First-principles data

When monoclinic Pd3NiIr4Ge3Si5 [Pm] is calculated with GGA-PBE (remark: doubtful: it includes the strain energy of another functional's geometry), the ΔH_mix relative to Ir4Ni4Ge3Si5 (Pm) and Ir4Pd4Ge3Si5 (Pm) is 8.336 meV atom⁻¹.